[DFT-r2SCAN] beta-Mo2N: root-mean-square band velocity at E_F = 4.35 10⁵ m/s, Drude plasma frequency for E ∥ a = 5.34 eV, ħω_p,b = 5.34 eV, c-axis plasma frequency = 5.04 eV
[DFT-r2SCAN] WRuB4 in P-6m2: root-mean-square band velocity at E_F = 5.32 10⁵ m/s, Drude plasma frequency for E ∥ a = 3.68 eV, ħω_p,b = 3.68 eV, c-axis plasma frequency = 7.14 eV
[DFT-r2SCAN] Sn2AsTe in R-3m: root-mean-square band velocity at E_F = 8.28 10⁵ m/s, Drude plasma frequency for E ∥ a = 6.52 eV, ħω_p,b = 6.52 eV, c-axis plasma frequency = 5.75 eV
[DFT-r2SCAN] TaSi2 in I4/mmm: root-mean-square band velocity at E_F = 8.70 10⁵ m/s, Drude plasma frequency for E ∥ a = 6.24 eV, ħω_p,b = 6.24 eV, c-axis plasma frequency = 5.10 eV